Q: What does rev-vdW-DF2 give for the reaction AlH3(N(CH3)3)* → AlH3* + N(CH3)3* on Al-terminated Al3Ta(110) precovered with 15.1 F per nm² (periodic surface cell of 1.4 square nanometres) (remark: this method missed its lab check on clean surfaces' barriers; the layer has a lower arrangement that the search missed; the surface itself rearranges; counts from the reactant's rearranged layer; the top may be too high, as its layer is in a higher form than the reactant's; the search may have missed a lower arrangement of the layer; may include a further rebuilding of the surface; only an estimate, as no saddle converged; it binds differently on the clean surface)?
A: The transition-state energy relative to that on the clean surface, both referenced to the gas phase is 0.49 eV.